With LDA, we obtain for the neutral point defect Va$_{\mathrm{Se}}$ (site 2 of 2) in VMo$_{2}$Se$_{2}$Te$_{4}$ (space group P3m1) (36-atom cell) (remark: doubtful: the moment doesn't fit the electron count, so bands are partly filled on this k-mesh) a calculated gap between filled and empty levels of 0.000 eV.
Calculations on the point defect Zn$_{\mathrm{Cu}}$ in GaCuO$_{2}$ (space group Pna2$_{1}$) (1 in 8) with LDA yield a calculated gap between filled and empty levels of 0.000 eV.
With PBEsol, we obtain for the point defect Zn$_{\mathrm{Ni}}$ (6-fold site) in Mo$_{3}$Ni$_{2}$O$_{8}$ (space group P6$_{3}$mc) (1 in 4) (remark: doubtful: the cells may differ in a second way, such as a distortion that only some of them made, so their differences needn't come from the stated change) a calculated gap between filled and empty levels of 0.000 eV.
Calculations on Cu$_{3}$PSe$_{4}$ (space group Pmn2$_{1}$) with SOGGA11 yield a calculated gap between filled and empty levels of 0.079 eV.